DFT-LDA predicts that Mo2STe3 (P3m1) (P3m1 order with 18% unlike pairs) (remark: doubtful: a label or description may not fit the structure that was computed) has an energy relative to the P3m1 order with 22% unlike pairs of -0.498 meV/atom.